1. Ga2Si2O7 (No. 14), T = 300 K: r2SCAN 50% thermal conductivity accumulation frequency at 100 nm grain size 93 cm⁻¹, 90% thermal conductivity accumulation frequency at 100 nm grain size 238 cm⁻¹
2. RbSc5Te8 (No. 12), T = 300 K: r2SCAN+rVV10 50% thermal conductivity accumulation frequency at 100 nm grain size 55 cm⁻¹, 90% thermal conductivity accumulation frequency at 100 nm grain size 198 cm⁻¹
3. ZnInON (No. 26), T = 300 K: r2SCAN 50% thermal conductivity accumulation frequency at 100 nm grain size 90 cm⁻¹, 90% thermal conductivity accumulation frequency at 100 nm grain size 176 cm⁻¹
4. Ge3AsP2 (C2/m), at 600 K: r2SCAN+rVV10 50% thermal conductivity accumulation frequency at 100 nm grain size 73 cm⁻¹, 90% thermal conductivity accumulation frequency at 100 nm grain size 142 cm⁻¹
5. SrMn2AsP (No. 107), T = 600 K: r2SCAN 50% thermal conductivity accumulation frequency at 100 nm grain size 66 cm⁻¹, 90% thermal conductivity accumulation frequency at 100 nm grain size 173 cm⁻¹
6. CuIn5Se8 (No. 216), T = 300 K: r2SCAN+rVV10 50% thermal conductivity accumulation frequency at 100 nm grain size 35 cm⁻¹, 90% thermal conductivity accumulation frequency at 100 nm grain size 94 cm⁻¹
7. CuNi9O10 (P-1), at 300 K: r2SCAN+U 50% thermal conductivity accumulation frequency at 100 nm grain size 120 cm⁻¹, 90% thermal conductivity accumulation frequency at 100 nm grain size 248 cm⁻¹
8. Zr2Pt2AlSb (No. 122), T = 300 K: r2SCAN 50% thermal conductivity accumulation frequency at 100 nm grain size 70 cm⁻¹, 90% thermal conductivity accumulation frequency at 100 nm grain size 138 cm⁻¹
9. Sr5Ca3Te8 (R-3m), at 300 K: r2SCAN+rVV10 50% thermal conductivity accumulation frequency at 100 nm grain size 58 cm⁻¹, 90% thermal conductivity accumulation frequency at 100 nm grain size 95 cm⁻¹
10. AgGaSiSe4 (I-4), at 600 K: r2SCAN+rVV10 50% thermal conductivity accumulation frequency at 100 nm grain size 31 cm⁻¹, 90% thermal conductivity accumulation frequency at 100 nm grain size 82 cm⁻¹
11. NaI (Fm-3m), at 300 K: r2SCAN+rVV10 50% thermal conductivity accumulation frequency at 100 nm grain size 43 cm⁻¹, 90% thermal conductivity accumulation frequency at 100 nm grain size 64 cm⁻¹
12. Li8CeO6 (No. 148), T = 300 K: r2SCAN 50% thermal conductivity accumulation frequency at 100 nm grain size 73 cm⁻¹, 90% thermal conductivity accumulation frequency at 100 nm grain size 223 cm⁻¹
13. BaCuFeF7 (No. 9), T = 300 K: r2SCAN+U 50% thermal conductivity accumulation frequency at 100 nm grain size 44 cm⁻¹, 90% thermal conductivity accumulation frequency at 100 nm grain size 159 cm⁻¹
14. LiYSiO4 (No. 14), T = 600 K: r2SCAN 50% thermal conductivity accumulation frequency at 100 nm grain size 86 cm⁻¹, 90% thermal conductivity accumulation frequency at 100 nm grain size 226 cm⁻¹
15. Mg2ZnO3 (Cmc21), at 300 K: r2SCAN 50% thermal conductivity accumulation frequency at 100 nm grain size 120 cm⁻¹, 90% thermal conductivity accumulation frequency at 100 nm grain size 281 cm⁻¹
16. Cr(PO4)F (No. 15), T = 300 K: r2SCAN+U 50% thermal conductivity accumulation frequency at 100 nm grain size 110 cm⁻¹, 90% thermal conductivity accumulation frequency at 100 nm grain size 333 cm⁻¹
17. CaMgTe2 (No. 166), T = 300 K: r2SCAN+rVV10 50% thermal conductivity accumulation frequency at 100 nm grain size 62 cm⁻¹, 90% thermal conductivity accumulation frequency at 100 nm grain size 108 cm⁻¹
18. PtF4 (No. 43), T = 300 K: r2SCAN 50% thermal conductivity accumulation frequency at 100 nm grain size 47 cm⁻¹, 90% thermal conductivity accumulation frequency at 100 nm grain size 164 cm⁻¹
19. NiScF5 (No. 15), T = 300 K: r2SCAN+U 50% thermal conductivity accumulation frequency at 100 nm grain size 93 cm⁻¹, 90% thermal conductivity accumulation frequency at 100 nm grain size 319 cm⁻¹
20. Zn2MnAl3S8 (R-3m), at 600 K: r2SCAN 50% thermal conductivity accumulation frequency at 100 nm grain size 78 cm⁻¹, 90% thermal conductivity accumulation frequency at 100 nm grain size 200 cm⁻¹
21. CsBeCl3 (No. 12), T = 300 K: r2SCAN+rVV10 50% thermal conductivity accumulation frequency at 100 nm grain size 30 cm⁻¹, 90% thermal conductivity accumulation frequency at 100 nm grain size 104 cm⁻¹
22. Sr3CaSe4 (Cmmm), at 300 K: r2SCAN+rVV10 50% thermal conductivity accumulation frequency at 100 nm grain size 78 cm⁻¹, 90% thermal conductivity accumulation frequency at 100 nm grain size 126 cm⁻¹
23. La2TeS2 (No. 164), T = 300 K: r2SCAN+rVV10 50% thermal conductivity accumulation frequency at 100 nm grain size 61 cm⁻¹, 90% thermal conductivity accumulation frequency at 100 nm grain size 106 cm⁻¹
24. Sr3TeO6 (P21/c), at 300 K: r2SCAN 50% thermal conductivity accumulation frequency at 100 nm grain size 62 cm⁻¹, 90% thermal conductivity accumulation frequency at 100 nm grain size 176 cm⁻¹
25. double perovskite Ba2ZnWO6, T = 300 K: r2SCAN 50% thermal conductivity accumulation frequency at 100 nm grain size 100 cm⁻¹, 90% thermal conductivity accumulation frequency at 100 nm grain size 383 cm⁻¹
26. monoclinic FeGe, T = 600 K: r2SCAN 50% thermal conductivity accumulation frequency at 100 nm grain size 88 cm⁻¹, 90% thermal conductivity accumulation frequency at 100 nm grain size 215 cm⁻¹
27. stannite Cu2CoSnS4, T = 600 K: r2SCAN 50% thermal conductivity accumulation frequency at 100 nm grain size 50 cm⁻¹, 90% thermal conductivity accumulation frequency at 100 nm grain size 92 cm⁻¹
28. CrVMo2O6 (No. 146), T = 600 K: r2SCAN+U 50% thermal conductivity accumulation frequency at 100 nm grain size 110 cm⁻¹, 90% thermal conductivity accumulation frequency at 100 nm grain size 251 cm⁻¹
29. TaVO5 (No. 85), T = 300 K: r2SCAN 50% thermal conductivity accumulation frequency at 100 nm grain size 83 cm⁻¹, 90% thermal conductivity accumulation frequency at 100 nm grain size 302 cm⁻¹
30. K2PdSe2 (No. 71), T = 300 K: r2SCAN+rVV10 50% thermal conductivity accumulation frequency at 100 nm grain size 59 cm⁻¹, 90% thermal conductivity accumulation frequency at 100 nm grain size 119 cm⁻¹
31. Cu2MnGaSe4 (I-4), at 300 K: r2SCAN 50% thermal conductivity accumulation frequency at 100 nm grain size 49 cm⁻¹, 90% thermal conductivity accumulation frequency at 100 nm grain size 105 cm⁻¹
32. AgTaS3 (Cmcm), at 300 K: r2SCAN 50% thermal conductivity accumulation frequency at 100 nm grain size 106 cm⁻¹, 90% thermal conductivity accumulation frequency at 100 nm grain size 250 cm⁻¹